Computed values

r2SCAN predicts that CaYRh₂As₂ (P3̄m1, No. 164) has an incompressibility of 99 GPa. r2SCAN predicts that TiVCP (P-6m2) has an incompressibility of 217 GPa.